Formula  Space group  Theory  Remark  Result
InN(10-10) (P6_3mc) contacted by ThTe(110) (Pm-3m)  -  r²SCAN+rVV10 with HSE06 band edges  this method failed a lab check: a barrier's change between two metals on one substrate  electron Schottky barrier -1.05 eV; hole Schottky barrier 1.73 eV
NbRu(111) (P4/mmm) on a NbGa3(112) (I4/mmm) substrate  -  r²SCAN+rVV10  -  work per unit area to separate the interface into two free surfaces 4.09 J m⁻²; shortest interatomic distance across the interface 2.40 Å; junction contact potential 0.197 eV
TiO2(100) (P4_2/mnm) on a Ba2ZrO4(001) (I4/mmm) substrate  -  r²SCAN+rVV10 with HSE06 band edges  -  valence band discontinuity ΔEv (positive if higher in the film) -2.21 eV; conduction band discontinuity ΔEc (positive if higher in the film) -3.45 eV
I-42m NiSi3P4(102) on P3221 SiO2(10-10)  -  r²SCAN+rVV10 with HSE06 band edges  -  valence band discontinuity ΔEv (positive if higher in the film) 4.59 eV; conduction band discontinuity ΔEc (positive if higher in the film) -2.37 eV
LaAlO3(110) (Pm-3m) contacted by Re(10-11) (P6_3/mmc)  -  r²SCAN+rVV10 with HSE06 band edges  this method failed a lab check: a barrier's change between two metals on one substrate  electron Schottky barrier 0.948 eV; hole Schottky barrier 3.92 eV
MoO3(100) (Pnma) on a BaS3(100) (P-42_1m) substrate  -  r²SCAN+rVV10  -  work per unit area to separate the interface into two free surfaces 0.346 J m⁻²; shortest interatomic distance across the interface 2.65 Å; potential step due to the interface dipole 0.892 eV
Y3BiO7  Cmcm  DFT (r2SCAN)  -  atomic volume 13.8 Å3/atom
BAsO4(100) (I-4) contacted by VRh3(110) (Pm-3m)  -  r²SCAN+rVV10 with HSE06 band edges  this method failed a lab check: a barrier's change between two metals on one substrate  electron Schottky barrier 1.59 eV; hole Schottky barrier 5.16 eV
ordered Hf0.75Ti0.25N  R-3m  DFT (r2SCAN)  -  calculated band gap 0.00 eV
TiC(100) (Fm-3m) on a Hf2Si(001) (I4/mcm) substrate, fit 2  -  r²SCAN+rVV10  -  work per unit area to separate the interface into two free surfaces 4.00 J m⁻²; shortest interatomic distance across the interface 2.25 Å; junction contact potential 0.140 eV
SrS(100) (Fm-3m) on a GaTe(20-1) (C2/m) substrate  -  r²SCAN+rVV10  -  work per unit area to separate the interface into two free surfaces 0.238 J m⁻²; shortest interatomic distance across the interface 3.51 Å; potential step due to the interface dipole -0.144 eV
WSi2(001) (I4/mmm) on a ZnSnSb2(100) (I-42d) substrate  -  r²SCAN+rVV10  this method failed a lab check: work of separation  work per unit area to separate the interface into two free surfaces 1.52 J m⁻²
Ca6TiO8  Fm-3m  DFT (r2SCAN)  -  E_f -3.28 eV atom⁻¹
2D heterostructure ScOBr/MgPSe3  -  r²SCAN+rVV10 with HSE06 band edges  this method failed a lab check: barrier for holes  valence band discontinuity ΔEv (positive if higher in the bottom layer) 1.54 eV
P6/mmm TaB2(0001) on Fm-3m CaF2(111), fit 3  -  r²SCAN+rVV10 with HSE06 band edges  this method failed a lab check: a barrier's change between two metals on one substrate  electron Schottky barrier 2.79 eV; hole Schottky barrier 6.70 eV
HfC(100) (Fm-3m) on a Bi12SiO20(100) (I23) substrate  -  r²SCAN+rVV10  -  shortest interatomic distance across the interface 2.10 Å; potential step due to the interface dipole -0.0416 eV